Simulation summary

## ScTlSe2 (P63/mmc, #194)
r2SCAN results
formation energy: -1.46 eV/atom

## CuIrSnS4 (Imma, #74)
PET-OMat-S (machine-learned potential) results
formation energy: -0.43 eV/atom

## ZnMg4Se2Te3 (I-4m2, #119)
r2SCAN results
formation energy: -1.10 eV/atom

## TiTaAgAl5 (P4/mmm, #123)
SevenNet-l3i5 (machine-learned potential) results
formation energy: -0.23 eV/atom

## Sb3GaAlN5 (R3m)
r2SCAN results
remark: doubtful: two programs disagree under PBEsol
formation energy: 0.12 eV/atom

## MnNb2Rh3 (P4/mmm)
r2SCAN results
remark: not the ground state
formation energy: -0.44 eV/atom

## InAlAsBi (P2221, #17)
LDA results
formation energy: -0.07 eV/atom

## MgHg3Te4 (P-43m)
PBEsol results
formation energy: -0.30 eV/atom

## NiPd2O4 (Cmmm, #65)
r2SCAN results
formation energy: -0.51 eV/atom

## L21 YAu2In
PBEsol results
formation energy: -0.74 eV/atom

## Fr2TlInCl6 (Fm-3m, #225)
PBEsol+D3(BJ)-ATM+SOC results
formation energy: -1.58 eV/atom

## Ta2RuAl3 (P63/mmc, #194)
revTPSS results
remark: doubtful: it includes the strain energy of another functional's geometry
formation energy: -0.42 eV/atom

## K2YbCl4 (I4/mmm, #139)
HSE06 results
formation energy: -2.23 eV/atom

## HfAl2Si (I4/mmm, #139)
HSE06 results
formation energy: -0.42 eV/atom

## Sr2AuSb (Amm2, #38)
PBEsol results
formation energy: -0.87 eV/atom

## TaNbRh4Al6 (I4/mmm)
PBEsol results
formation energy: -0.80 eV/atom

## Cs2KTlF4 (Cm, #8)
LDA results
formation energy: -2.56 eV/atom

## Rb2KPdCl4F2 (C2/m, #12)
LDA results
remark: doubtful: it includes the strain energy of another functional's geometry
formation energy: -1.81 eV/atom

## Ag3Sn4 (R-3m, #166)
WC results
formation energy: 0.04 eV/atom

## Sc2SSe2 (Immm, #71)
PET-MAD-S 1.6+D3(BJ) (machine-learned potential) results
formation energy: -2.07 eV/atom

## Ni5CuAl4 (P4/mmm)
HSE06 results
remark: doubtful: it includes the strain energy of another functional's geometry
formation energy: -0.58 eV/atom

## InAl3P3As (P3m1, #156)
HSE06 results
formation energy: -0.58 eV/atom

## Ca2Ag3Sn (R-3m, #166)
HSE06 results
remark: doubtful: it includes the strain energy of another functional's geometry
formation energy: -0.34 eV/atom

## TaMo3S4Se2Te2 (P3m1)
HSE06+D3(BJ) results
formation energy: -0.83 eV/atom